When orthorhombic intermetallic CeIrAl [Pnma, #62] is calculated with r2SCAN, the DOS at EF with SOC is 0.95 per eV per atom. When tetragonal intermetallic Ni4RhGa5 [P4/mmm, #123] is calculated with r2SCAN, the absorption cross section per unit volume of a small sphere in water from 400 to 700 nm is 21 μm²/μm³ and the absorption cross section per unit volume of a small sphere in water from 700 to 1350 nm is 8.6 μm²/μm³. When Y5RuIr2 [Pbam] is calculated with r2SCAN, the imaginary part of the dielectric constant due to interband transitions at 3 eV is 16 and the imaginary part of the dielectric constant due to interband transitions at 5 eV is 7.0. We ran r2SCAN on Sc3Zr2S8 [C2/m] and found that its imaginary part of the dielectric constant due to interband transitions at 3 eV is 9.1 and its imaginary part of the dielectric constant due to interband transitions at 5 eV is 6.0. We ran HSE06 on MgHfF6 [R-3] and found that its theoretical bandgap is 9.91 eV. We ran r2SCAN on orthorhombic intermetallic Ni2Zn2Al [Imma, #74] and found that its bulk modulus B is 109 GPa. We ran r2SCAN+rVV10 on trigonal potassium thorium iodide (K2ThI6) [P-31m, #162] and found that its ⟨V_Bader⟩(K) is 22.7 Å3, its ⟨V_Bader⟩(Th) is 23.0 Å3 and its ⟨V_Bader⟩(I) is 57.1 Å3. We ran r2SCAN+rVV10 shifted to the HSE06 gap on monoclinic barium zirconium telluride (Ba2ZrTe4) [P2_1/m, #11] and found that its theoretical blueshift of the absorption onset from the bandgap is 0.16 eV, its photon energy at which the direct absorption coefficient reaches 10 μm⁻¹ is 2.57 eV, its α_dir(589 nm) is 0.84 per μm and its photovoltaic efficiency limit of a 0.5 μm film from direct optical transitions is 18.1 %. We ran r2SCAN on EuAuIn [Pnma] and found that its single-crystal elastic constant C11 is 90.0 GPa, its single-crystal elastic constant C12 is 36.4 GPa, its single-crystal elastic constant C13 is 45.9 GPa, its single-crystal elastic constant C22 is 103 GPa, its single-crystal elastic constant C23 is 62.1 GPa and its single-crystal elastic constant C33 is 89.4 GPa. We ran r2SCAN+U on triclinic strontium copper tungsten oxide (Sr8CuW3O18) [P-1, #2] and found that its E above hull is 31 meV atom⁻¹ and its density ρ is 6.23 g cm⁻³. When Y3SbSe6 [Cmc21] is calculated with r2SCAN+rVV10, the NN Sb–Se separation is 2.64 Å and the NN Y–Se separation is 2.84 Å. When triclinic CaNpO2(SeO3)2 [P-1, #2] is calculated with r2SCAN shifted to the HSE06 gap, the RI at 589 nm (33° from the c axis) is 1.86, the refractive index at 589 nm in a direction 34° from the a axis is 1.93 and the refractive index at 589 nm for light polarized at 20° to b is 1.96. When LaZrAsO [P4/nmm] is calculated with r2SCAN, the unscreened Drude plasma frequency ħω_p is 3.31 eV, the lowest bare plasma energy over all polarisations is 0.46 eV, the first (lowest) plasmon energy is 1.37 eV, the transparency bandwidth above the plasmon resonance is 0.34 eV, the solar absorptance of an opaque sample is 63 % and the visible light transmittance of a 10 nm film is 54 %. We ran r2SCAN+rVV10 shifted to the HSE06 gap on trigonal TlBeSbCl6 [P3, #143] and found that its ordinary index no at 589 nm (E ⊥ c) is 1.98 and its refractive index along the c axis at 589 nm is 1.89. We ran r2SCAN+rVV10 on monoclinic lithium plutonium bromide (LiPuBr5) [C2/c, #15] and found that its magnetization is 0.20 T. We ran r2SCAN on tetragonal ordered Mg0.5Zn0.5Zr3 [P4/mmm, #123] and found that its bulk modulus B is 87 GPa. When orthorhombic hafnium aluminum nitride (Hf3AlN) [Cmcm, #63] is calculated with r2SCAN, the bulk resistivity times mean free path along the axis where the product is largest is 57.1 ×10⁻¹⁶ Ω m². When cubic silver zinc manganese selenide (AgZnMn4Se8) [F-43m, #216] is calculated with HSE06, the theoretical bandgap Eg for a single spin orientation is 1.77 eV. We ran r2SCAN on SrZn2Ge2 [I4/mmm] and found that its volume per atom is 20.3 Å³/atom. When tetragonal samarium palladium antimonide (SmPdSb2) [P4/nmm, #129] is calculated with r2SCAN, the ⟨V_Bader⟩(Sm) is 19.3 Å3, the ⟨V_Bader⟩(Pd) is 19.4 Å3 and the ⟨V_Bader⟩(Sb) is 29.1 Å3. When Pb2B5O9I [Pnn2] is calculated with r2SCAN, the ⟨V_Bader⟩(Pb) is 22.5 Å3, the ⟨V_Bader⟩(B) is 1.3 Å3, the ⟨V_Bader⟩(O) is 14.0 Å3 and the ⟨V_Bader⟩(I) is 41.3 Å3. We ran r2SCAN on tetragonal ZrSiSb [P4/nmm, #129] and found that its single-crystal elastic constant C11 is 202 GPa, its single-crystal elastic constant C12 is 60.2 GPa, its single-crystal elastic constant C13 is 66.0 GPa, its single-crystal elastic constant C33 is 223 GPa, its single-crystal elastic constant C44 is 94.9 GPa and its single-crystal elastic constant C66 is 111 GPa. We ran r2SCAN on tetragonal intermetallic CaPt2Al2 [P4/nmm, #129] and found that its single-crystal elastic constant C11 is 140 GPa, its single-crystal elastic constant C12 is 96.7 GPa, its single-crystal elastic constant C13 is 112 GPa, its single-crystal elastic constant C33 is 155 GPa, its single-crystal elastic constant C44 is 45.8 GPa and its single-crystal elastic constant C66 is 41.1 GPa. We ran r2SCAN on rhombohedral thallium cadmium fluoride (Tl4CdF6) [R-3c, #167] and found that its ⟨V_Bader⟩(Tl) is 28.4 Å3, its ⟨V_Bader⟩(Cd) is 13.4 Å3 and its ⟨V_Bader⟩(F) is 14.7 Å3. We ran r2SCAN+U on triclinic BaCo2(P2O7)2 [P-1, #2] and found that its ⟨V_Bader⟩(Ba) is 25.0 Å3, its ⟨V_Bader⟩(Co) is 7.5 Å3, its ⟨V_Bader⟩(P) is 2.8 Å3 and its ⟨V_Bader⟩(O) is 15.1 Å3. When NaAg2ScBr6 [R3] is calculated with r2SCAN+rVV10 shifted to the HSE06 gap, the photon energy at which the direct absorption coefficient reaches 1 μm⁻¹ is 3.61 eV, the theoretical blueshift of the absorption onset from the bandgap is 0.04 eV, the photon energy at which the direct absorption coefficient reaches 10 μm⁻¹ is 3.73 eV, the α_dir(589 nm) is 0.00 per μm and the photovoltaic efficiency limit of a 0.5 μm film from direct optical transitions is 0.8 %. We ran r2SCAN shifted to the HSE06 gap on BaCu2P2S6 [P-1] and found that its RI at 589 nm (8° from the c axis) is 2.30, its refractive index at 589 nm in a direction 12° from the a axis is 2.54 and its refractive index at 589 nm for light polarized at 43° to b is 2.59. We ran r2SCAN on trigonal barium magnesium zinc germanide (BaMgZn2Ge2) [P-3m1, #164] and found that its bulk modulus B is 56 GPa. When monoclinic potassium uranium sulfide (K2US3) [C2/m, #12] is calculated with r2SCAN+rVV10, the volume per atom is 27.3 Å³/atom. When orthorhombic lithium strontium protactinium chloride (Li2SrPaCl8) [Cmmm, #65] is calculated with r2SCAN+rVV10, the net magnetization is 0.08 μ_B/atom. We ran r2SCAN+U on rhodonite (MnSiO3) [P-1, #2] and found that its bulk modulus B is 102 GPa. In experiments on MnSiO3 (clinopyroxene P21/c), the bulk modulus is 102 GPa. When Ca2Pt4InSb3 [P-4m2] is calculated with r2SCAN, the bulk resistivity times mean free path along the axis where the product is largest is 18.3 ×10⁻¹⁶ Ω m².